rhombohedral ordered SrSe0.5Te0.5 [R-3m, no. 166] | DFT-PBEsol | bulk modulus B: 40 GPa
tetragonal InTlSeCl6 [I-4, no. 82], -1.6% axial strain in the [001] direction | DFT-r2SCAN | ⟨ε∞⟩: 4.538 | direction-averaged n(0): 2.130
WCu3 [Pmm2] | DFT-r2SCAN | volumetric mass density: 12.17 g/cm³ | mean nearest-neighbour (NN) spacing: 2.521 angstrom | length of lattice vector a: 2.521 angstrom | b: 4.258 angstrom | c-axis length: 4.758 angstrom | avg. NN distance at the Cu site (12 neighbors): 2.625 angstrom
trigonal Na3ClBr2 [P-3m1, no. 164] | MACE-MPA-0 (machine-learned potential) | polycrystalline shear modulus in the Voigt-Reuss-Hill approximation: 12.54 GPa | polycrystalline Young's modulus (Hill): 31.19 GPa | elastic modulus C11: 36.21 GPa | elastic modulus C12: 11.67 GPa | elastic modulus C13: 12.95 GPa | elastic modulus C33: 34.74 GPa
monoclinic ordered Hf0.5Ti2.5MoGa2 [C2/m, no. 12] | optB88-vdW | mean density of states in a window of roughly ±0.4 eV centred on EF: 0.620 states/eV per atom
cubic hafnium zirconium oxide HfZr3O [Pm-3m, no. 221] | DFT (LDA) | mean density of states in a window of roughly ±0.2 eV centred on EF: 0.744 states/eV per atom | polycrystalline shear modulus in the Voigt-Reuss-Hill approximation: 72.39 GPa | polycrystalline Young's modulus (Hill): 186.9 GPa | elastic modulus C11: 227.6 GPa | elastic modulus C12: 110.0 GPa | elastic modulus C44: 83.19 GPa
tetragonal MoRu4Al3 intermetallic [P4/mmm, no. 123] | DFT-HSE06 | calculated band gap: 0.00 eV
tetragonal Cu4Sn intermetallic [I4/m, no. 87], +1.6% (001) biaxial strain, out-of-plane dimension fixed | PET-MAD-S 1.6 (machine-learned potential) | elastic strain energy: 5.034 meV per atom | mean biaxial stress (tension positive): 3.541 GPa